Simulation summary

compound & space group & theory & calculated band gap Eg [eV] \\
\hline
CdZn & #187 & DFT-LDA & 0.0 \\